Simulation summary

K5SiN3 in P21/m | r²SCAN | theoretical density 1.46 g/cm^3 | formation energy with respect to competing phases 25 meV per atom | cohesive energy per atom 2.99 eV/atom | total density of states (TDOS) at EF 0.20 per eV per atom
Be2GaAl5Si2N10 in P21 | r²SCAN | theoretical density 3.60 g/cm^3 | cohesive energy per atom 5.68 eV/atom